Computed values

Compound; Space group; System; Functional; V/N [Å3/atom]
ordered AgInSe0.5S1.5; C2; (001) in-plane biaxial strain of +1.5%; HSE; 26